low-density amorphous InGaZnO4 (5.53 g/cm³), In atom (bonded to 5 O; to 6 O without the defect; 2.58 Å from the defect) at an O vacancy holding one H (charge -1; as H on metal; the missing O was bonded to 2 In, 1 Ga and 1 Zn; nearest metals Zn at 1.9 Å, Ga at 2.0 Å, In at 2.6 Å, In at 2.8 Å and Ga at 3.2 Å)
functional: r2SCAN meta-GGA
remark: such values missed their lab check, which had only other elements; a learned potential made the glass; metals trap two of the electrons, and in HSE06 such forms are almost never as stable as charge +1
indium-115 quadrupolar coupling C_Q: 234 MHz
EFG asymmetry parameter η: 0.13